Simulation summary

HSE06 hybrid DFT predicts that Ca6OSSi2 [C2/m] (remark: doubtful: it includes the strain energy of another functional's geometry) has a formation energy referenced to the Imma phases of Ca3SiO and Ca3SiS of 37.53 meV per atom.